Within a mean-field microkinetic model on RPBE//rev-vdW-DF2 (worse than guessing on published processes), thermally activated molybdenum ALD on (110)-oriented Mo with (η5-C5H5)Mo(CO)3H in the first half-cycle and NH₃ in the second (doses: 10 Pa for 2 s then 100 Pa for 10 s, with 5 s purges) (remark: this model missed its lab check; the model has no sink for the precursor's carbon, so any that stays limits growth; no growth of Mo, with solid C favoured; that may be false, as this functional puts deposition too far uphill; not yet steady) is found to have a net Mo atom uptake per ALD cycle at 100 °C of 0.0076 atoms/nm².